Formula & System & Method & Lowest optical phonon at the zone centre (negative if imaginary) [cm⁻¹] \\
\hline
NiAs-type STi & [11-20], [1-100] shear strain component = +4.5% & DFT-LDA & 256.8 \\